Simulation summary

1. ordered Mg$_{0.5}$Zn$_{0.5}$O (space group P3m1), (11-20) facet, 4.9 Å film: PET-MAD-S 1.6 (machine-learned potential) surface energy γ 1.39 J m-2
2. CoNiB$_2$ (space group Pmn2$_1$), (100) facet, 7.4 Å film: r²SCAN+rVV10 (remark: doubtful: it includes the strain energy of another functional's geometry) surface energy γ 3.31 J m-2
3. IrCoSi$_2$ (space group P2$_1$), (001) facet, 9.2 Å film: DFT (r2SCAN) surface energy γ 1.61 J m-2
4. Pb$_2$SnSe$_3$ (space group Immm), (100) facet, 8.5 Å film: RPBE (remark: doubtful: it includes the strain energy of another functional's geometry) surface energy γ 0.19 J m-2
5. hcp metallic silver (space group P6$_3$/mmc), (0001) facet, 16.4 Å film: MACE-MPA-0 (machine-learned potential) surface energy γ 0.70 J m-2 [experiment: Ag (Fm-3m): mean surface energy = 1.14 J/m² (crystal-vapour)]
6. gamma-nickel, (311) facet, 11.4 Å film: DFT-PBE (remark: doubtful: it includes the strain energy of another functional's geometry) surface energy γ 2.77 J m-2 [experiment: Ni (Fm-3m): mean surface energy = 1.82 J/m²]
7. orthorhombic BaCl2 (space group Pnma), (001) surface, 18.7 Å film: DFT (r2SCAN) surface energy γ 0.31 J m-2
8. GePb$_3$C$_3$Sn (space group P3m1), (11-20) facet, 5.9 Å film: PET-OMAD-S (machine-learned potential) surface energy γ 0.24 J m-2
9. FeCoNi (space group I4mm), (100) facet, 6.1 Å film: DFT (r2SCAN) (remark: doubtful: it includes the strain energy of another functional's geometry) surface energy γ 2.50 J m-2
10. L10 PdZn, (101) facet, 4.4 Å film: DFT-PBE surface energy γ 1.13 J m-2
11. iron arsenide sulfide (FeAsS) (space group P2$_1$/c), (010) facet, 5.6 Å film: MACE-MPA-0 (machine-learned potential) surface energy γ 1.01 J m-2
12. β-Sn (space group I41/amd), (100) surface, 8.7 Å film: r²SCAN+SOC (remark: doubtful: it includes the strain energy of another functional's geometry) surface energy γ 0.49 J m-2 [experiment: Sn (I41/amd): mean surface energy = 0.685 J/m² (at the melting point)]
13. matlockite-type BaFCl (space group P4/nmm), (100) facet, 4.4 Å film: PET-MAD-S 1.6 (machine-learned potential) surface energy γ 0.40 J m-2
14. Mg5In (space group P-62m), (10-10) surface, 9.6 Å film: DFT-PBE surface energy γ 0.70 J m-2
15. pyrite-type PtP2 (space group Pa-3), (001) surface, 8.5 Å film: DFT-PBEsol surface energy γ 1.70 J m-2
16. full-Heusler Co$_2$MnSi, (110) facet, 3.9 Å film: DFT (r2SCAN) (remark: doubtful: it includes the strain energy of another functional's geometry) surface energy γ 2.45 J m-2